Calculated properties

- CoNb₃Te₈ [#187]: r2SCAN+rVV10 Js 0.032 T, spin polarization of the density of states at the Fermi level -9 %
- zircon-type europium arsenate: r2SCAN Js 0.85 T
- La12Co6In [Im-3]: r2SCAN Js 0.015 T, spin polarization of the density of states at the Fermi level -6 %
- K₃CeBi₂Te₆ [#12]: r2SCAN+rVV10 Js 0.026 T
- C₈H₁₄CuN₄O₆ [#4]: r2SCAN+rVV10 Js 0.042 T
- UHSe [#187]: r2SCAN Js 0.64 T, spin polarization of the density of states at the Fermi level 92 %
- MnPdAu₂ [#123]: r2SCAN Js 0.79 T, spin polarization of the density of states at the Fermi level 2 %
- Ag4CuF6 [P4/mnc]: r2SCAN+U Js 0.077 T
- UWO₅ [#17]: r2SCAN+U Js 0.059 T
- Sc₂MnSi [#38]: r2SCAN Js 0.41 T, spin polarization of the density of states at the Fermi level -43 %
- YbMnSi₂O₇ [#5]: r2SCAN+U Js 0.46 T, spin polarization of the density of states at the Fermi level -32 %
- Ba8Pd3Cu [R-3m]: r2SCAN+rVV10 Js 0.018 T, spin polarization of the density of states at the Fermi level 33 %